hybrid DFT (HSE06) run on potassium lithium sulphate (KLiSO4) (P31c) finished: calculated minimum direct band gap = 7.27 eV
hybrid DFT (HSE06) run on TlGaTe2 (I4/mcm) finished: calculated minimum direct band gap = 1.01 eV